CHNCHC(ads) → CCHNC(ads) + H(ads) on CoSi(100) with mixed Co/Si termination / harmonic transition-state theory on rev-vdW-DF2 (remark: this method missed its lab check on barriers) / log10 of the forward rate constant in s⁻¹ (200 °C) 4.5 / log10 of the forward rate constant in s⁻¹ (300 °C) 6.2 / log10 of the forward rate constant in s⁻¹ (400 °C) 7.3 / log10 of the backward rate constant in s⁻¹ (300 °C, per site at unit coverages) 8.8
reaction MoHCp2* → MoCp2* + H* on Mo/N-terminated β-Mo2N(001) / harmonic transition-state theory on rev-vdW-DF2 (remark: this method missed its lab check on barriers) / log10 of the forward rate constant in s⁻¹ (200 °C) 10.1 / log10 of the forward rate constant in s⁻¹ (300 °C) 10.6 / log10 of the forward rate constant in s⁻¹ (400 °C) 10.9 / log10 of the backward rate constant in s⁻¹ (300 °C, per site at unit coverages) 9.3
CH₃CHCHCCH(ads) → CH₃CCHCCH(ads) + H(ads) on IrAl(110) with mixed Al/Ir termination / harmonic transition-state theory on rev-vdW-DF2 (remark: this method missed its lab check on barriers) / log10 of the forward rate constant in s⁻¹ (200 °C) 6.4 / log10 of the forward rate constant in s⁻¹ (300 °C) 7.7 / log10 of the forward rate constant in s⁻¹ (400 °C) 8.6 / log10 of the backward rate constant in s⁻¹ (300 °C, per site at unit coverages) 4.3 / log10 of the reaction probability per collision from the gas (300 °C) 0.0
Ta(CH₃O)₂(NH)(ads) → Ta(CH₃O)₂(ads) + NH(ads) on ε-TaN(101̄1) (N termination) / harmonic transition-state theory on rev-vdW-DF2 (remark: this method missed its lab check on barriers) / log10 of the forward rate constant in s⁻¹ (200 °C) 3.0 / log10 of the forward rate constant in s⁻¹ (300 °C) 4.8 / log10 of the forward rate constant in s⁻¹ (400 °C) 6.1 / log10 of the backward rate constant in s⁻¹ (300 °C, per site at unit coverages) 7.7
AlH₂(N(CH₃)₃)* → AlH(N(CH₃)₃)* + H* on Co(0001) / harmonic transition-state theory on r2SCAN+rVV10//rev-vdW-DF2 (remark: the same calculation in rev-vdW-DF2 missed its lab check on barriers) / log10 of the forward rate constant in s⁻¹ (200 °C) 13.0 / log10 of the forward rate constant in s⁻¹ (300 °C) 13.1 / log10 of the forward rate constant in s⁻¹ (400 °C) 13.1 / log10 of the backward rate constant in s⁻¹ (300 °C, per site at unit coverages) 12.0
the reaction SiF* → F* + Si* on Si-terminated NbSi2(10-12) / harmonic transition-state theory on RPBE//rev-vdW-DF2 (remark: the surface itself rearranges) / log10 of the forward rate constant in s⁻¹ (200 °C) -2.2 / log10 of the forward rate constant in s⁻¹ (300 °C) 0.4 / log10 of the forward rate constant in s⁻¹ (400 °C) 2.2 / log10 of the backward rate constant in s⁻¹ (300 °C, per site at unit coverages) 4.1
reaction hfac* + HI* → Hhfac* + I* on Ir(111), Hhfac: hexafluoroacetylacetone (enol), hfac: hexafluoroacetylacetonate / harmonic transition-state theory on r2SCAN+rVV10//rev-vdW-DF2 (remark: the same calculation in rev-vdW-DF2 missed its lab check on barriers) / log10 of the forward rate constant in s⁻¹ (200 °C, per site at unit coverages) 10.7 / log10 of the forward rate constant in s⁻¹ (300 °C, per site at unit coverages) 10.9 / log10 of the forward rate constant in s⁻¹ (400 °C, per site at unit coverages) 11.1 / log10 of the backward rate constant in s⁻¹ (300 °C, per site at unit coverages) -3.9
H₂* dissociation to 2 H* on Mo(110) pre-covered with 8.0 O atoms/nm², 1.12 nm² cell / harmonic transition-state theory on RPBE//rev-vdW-DF2 (remark: getting through the layer probably has a higher barrier) / log10 of the forward rate constant in s⁻¹ (200 °C) 9.8 / log10 of the forward rate constant in s⁻¹ (300 °C) 9.9 / log10 of the forward rate constant in s⁻¹ (400 °C) 10.0 / log10 of the backward rate constant in s⁻¹ (300 °C, per site at unit coverages) 7.2 / log10 of the reaction probability per collision from the gas (300 °C, if the layer doesn't block it) -3.0
CCHC(C)CHO(ads) → CCHC(C)CO(ads) + H(ads) on the Ru(101̄1) surface / harmonic transition-state theory on r2SCAN+rVV10//rev-vdW-DF2 (remark: the same calculation in rev-vdW-DF2 missed its lab check on barriers) / log10 of the forward rate constant in s⁻¹ (200 °C) 6.6 / log10 of the forward rate constant in s⁻¹ (300 °C) 7.8 / log10 of the forward rate constant in s⁻¹ (400 °C) 8.6 / log10 of the backward rate constant in s⁻¹ (300 °C, per site at unit coverages) 6.4
reaction MoCl4* + Si* → MoCl3* + SiCl* on Si-terminated hexagonal MoSi2(10-11) / harmonic transition-state theory on RPBE//rev-vdW-DF2 (remark: the surface itself rearranges) / log10 of the forward rate constant in s⁻¹ (200 °C, per site at unit coverages) 6.6 / log10 of the forward rate constant in s⁻¹ (300 °C, per site at unit coverages) 7.7 / log10 of the forward rate constant in s⁻¹ (400 °C, per site at unit coverages) 8.4 / log10 of the backward rate constant in s⁻¹ (300 °C, per site at unit coverages) 0.1
surface step SiCl₄(ads) → SiCl₃(ads) + Cl(ads) on CsCl-structured RuSi(110) with mixed Ru/Si termination / harmonic transition-state theory on r2SCAN+rVV10//rev-vdW-DF2 (remark: the same calculation in rev-vdW-DF2 missed its lab check on barriers; DFT didn't follow the whole path) / log10 of the forward rate constant in s⁻¹ (200 °C) 4.8 / log10 of the forward rate constant in s⁻¹ (300 °C) 6.1 / log10 of the forward rate constant in s⁻¹ (400 °C) 7.1 / log10 of the backward rate constant in s⁻¹ (300 °C, per site at unit coverages) -2.8 / log10 of the reaction probability per collision from the gas (300 °C) -5.3
reaction TiH(CH₃)Cl₂* + H* → Ti(CH₃)Cl₂* + H₂* on Al-terminated γ-TiAl(110) / harmonic transition-state theory on rev-vdW-DF2 (remark: this method missed its lab check on barriers; the saddle is only one stage's, and another may be higher; DFT didn't follow the whole path) / log10 of the forward rate constant in s⁻¹ (200 °C, per site at unit coverages) -2.7 / log10 of the forward rate constant in s⁻¹ (300 °C, per site at unit coverages) 0.2 / log10 of the forward rate constant in s⁻¹ (400 °C, per site at unit coverages) 2.2 / log10 of the backward rate constant in s⁻¹ (300 °C, per site at unit coverages) 5.8
SiH₃SiH₂SiH₂* → SiH₂SiH₂* + SiH₃* step on the Ni-terminated (100) facet of δ-Ni₂Si, indexed with b < a < c / harmonic transition-state theory on RPBE//rev-vdW-DF2 (remark: an adsorbate has partly split; an earlier saddle may be higher) / log10 of the forward rate constant in s⁻¹ (200 °C) 9.8 / log10 of the forward rate constant in s⁻¹ (300 °C) 10.3 / log10 of the forward rate constant in s⁻¹ (400 °C) 10.6
the reaction Al(CH3CH(CH2)CH3)3Br* → Al(CH3CH(CH2)CH3)3* + Br* on Al-terminated Al3Ta(110) / harmonic transition-state theory on rev-vdW-DF2 (remark: this method missed its lab check on barriers) / log10 of the forward rate constant in s⁻¹ (200 °C) 7.8 / log10 of the forward rate constant in s⁻¹ (300 °C) 8.6 / log10 of the forward rate constant in s⁻¹ (400 °C) 9.2 / log10 of the backward rate constant in s⁻¹ (300 °C, per site at unit coverages) 9.0
reaction P2* → 2 P* on Al-terminated θ-CuAl2(001) / harmonic transition-state theory on rev-vdW-DF2 (remark: this method missed its lab check on barriers; the surface itself rearranges) / log10 of the forward rate constant in s⁻¹ (200 °C) 11.2 / log10 of the forward rate constant in s⁻¹ (300 °C) 11.5 / log10 of the forward rate constant in s⁻¹ (400 °C) 11.6
decomposition of surface-bound CH₃NC(CH₂)NCH₂ to surface-bound CH₃NCCH₂ and CH₂N on silicon-terminated NiSi₂(111) / harmonic transition-state theory on RPBE//rev-vdW-DF2 / log10 of the forward rate constant in s⁻¹ (200 °C) 4.8 / log10 of the forward rate constant in s⁻¹ (300 °C) 6.5 / log10 of the forward rate constant in s⁻¹ (400 °C) 7.7 / log10 of the backward rate constant in s⁻¹ (300 °C, per site at unit coverages) 5.7
BF₂(ads) → BF(ads) + F(ads) on the W(110) surface / harmonic transition-state theory on rev-vdW-DF2 (remark: this method missed its lab check on barriers) / log10 of the forward rate constant in s⁻¹ (200 °C) 9.7 / log10 of the forward rate constant in s⁻¹ (300 °C) 10.2 / log10 of the forward rate constant in s⁻¹ (400 °C) 10.6 / log10 of the backward rate constant in s⁻¹ (300 °C, per site at unit coverages) 5.1
CH₃NH* dissociation to CH₃N* and H* on C54-phase TiSi₂(131) with mixed Si/Ti termination (indexed with a < b < c) / harmonic transition-state theory on rev-vdW-DF2 (remark: this method missed its lab check on barriers) / log10 of the forward rate constant in s⁻¹ (200 °C) 4.0 / log10 of the forward rate constant in s⁻¹ (300 °C) 5.6 / log10 of the forward rate constant in s⁻¹ (400 °C) 6.8 / log10 of the backward rate constant in s⁻¹ (300 °C, per site at unit coverages) 0.5
CCN(ads) → C2(ads) + N(ads) on Al₃Sc(111) with mixed Al/Sc termination / harmonic transition-state theory on optB88-vdW//rev-vdW-DF2 (remark: the same calculation in rev-vdW-DF2 missed its lab check on barriers; the surface itself rearranges) / log10 of the forward rate constant in s⁻¹ (200 °C) 5.1 / log10 of the forward rate constant in s⁻¹ (300 °C) 6.5 / log10 of the forward rate constant in s⁻¹ (400 °C) 7.5 / log10 of the backward rate constant in s⁻¹ (300 °C, per site at unit coverages) 1.2
scission of surface-bound Al(CH₂CHCH₂)Cl₂ into surface-bound AlCl₂ and CH₂CHCH₂ on the Al/Co termination of CoAl(110) / harmonic transition-state theory on r2SCAN+rVV10//rev-vdW-DF2 (remark: the same calculation in rev-vdW-DF2 missed its lab check on barriers; the saddle has no imaginary mode on a rigid slab; the slab's lower magnetic state isn't used) / log10 of the forward rate constant in s⁻¹ (200 °C) 12.3 / log10 of the forward rate constant in s⁻¹ (300 °C) 12.4 / log10 of the forward rate constant in s⁻¹ (400 °C) 12.4 / log10 of the backward rate constant in s⁻¹ (300 °C, per site at unit coverages) 10.0 / log10 of the reaction probability per collision from the gas (300 °C) 0.0
decomposition of surface-bound Ru(C₂H₄)Cl₃ to surface-bound RuCl₃ and C₂H₄ on aluminum-terminated RuAl(100) / harmonic transition-state theory on rev-vdW-DF2 (remark: this method missed its lab check on barriers; the program warned about an electronic state) / log10 of the forward rate constant in s⁻¹ (200 °C) -0.9 / log10 of the forward rate constant in s⁻¹ (300 °C) 1.8 / log10 of the forward rate constant in s⁻¹ (400 °C) 3.7
surface reaction Ti(CH₃)₂(ads) + H(ads) → Ti(CH₃)(ads) + CH₄(ads) on N/Ti-terminated TiN(100) / harmonic transition-state theory on optB88-vdW//rev-vdW-DF2 (remark: the same calculation in rev-vdW-DF2 missed its lab check on barriers; a lower minimum lies just before the saddle; only an estimate, as no saddle converged) / log10 of the forward rate constant in s⁻¹ (200 °C, per site at unit coverages) 8.4 / log10 of the forward rate constant in s⁻¹ (300 °C, per site at unit coverages) 9.7 / log10 of the forward rate constant in s⁻¹ (400 °C, per site at unit coverages) 10.6
formation of Ti(CH₃CH(CH₂)CH₃)I3* and Al(CH₃CH(CH₂)CH₃)2I* from TiI₃* and Al(CH₃CH(CH₂)CH₃)3I* on the Al-terminated (110) facet of Al₃Ti / harmonic transition-state theory on optB88-vdW//rev-vdW-DF2 (remark: the same calculation in rev-vdW-DF2 missed its lab check on barriers; only an estimate, as no saddle converged) / log10 of the forward rate constant in s⁻¹ (200 °C, per site at unit coverages) 0.1 / log10 of the forward rate constant in s⁻¹ (300 °C, per site at unit coverages) 2.0 / log10 of the forward rate constant in s⁻¹ (400 °C, per site at unit coverages) 3.4 / log10 of the backward rate constant in s⁻¹ (300 °C, per site at unit coverages) 2.5
the reaction NO* → N* + O* on Si-terminated MnP-type RhSi(011) (axes b < a < c) / harmonic transition-state theory on RPBE//rev-vdW-DF2 / log10 of the forward rate constant in s⁻¹ (200 °C) 8.8 / log10 of the forward rate constant in s⁻¹ (300 °C) 9.6 / log10 of the forward rate constant in s⁻¹ (400 °C) 10.1 / log10 of the backward rate constant in s⁻¹ (300 °C, per site at unit coverages) -0.3